| Compound | Space group | Theory | Result |
|---|---|---|---|
| Ag$_3$Na$_4$KF$_{12}$ | Im$\bar{3}$ | r2SCAN meta-GGA | potassium 3p occupation number per atom 6.0; occupied K 3p band center relative to the Fermi level -11.59 eV; silver 4d occupation number per atom 9.0; occupied Ag 4d band center relative to the Fermi level -3.40 eV; fluorine 2p occupation number per atom 5.6; occupied F 2p band center relative to the Fermi level -3.24 eV |
| PdGe13Si17P | P1 | r2SCAN meta-GGA | palladium 4d occupation number per atom 9.2; occupied Pd 4d band center relative to the Fermi level -3.93 eV; germanium 4s occupation number per atom 1.3; occupied Ge 4s band center relative to the Fermi level -9.50 eV; germanium 4p occupation number per atom 2.7; occupied Ge 4p band center relative to the Fermi level -3.93 eV |